First-principles data

In experiments on ZnS (F-43m), the electron mass is 0.3 m_e (zincblende, 298 K). With LDA, we obtain for zinc-blende ZnS (space group F-43m) an electron effective mass of 0.15 m_e.
Calculations on Pd2IrFeLa2Sb4 (space group P4mm) (m/n superlattice, m = 1, n = 1) with WC (remark: doubtful: it includes the strain energy of another functional's geometry) yield a formation energy of -0.75 eV/atom.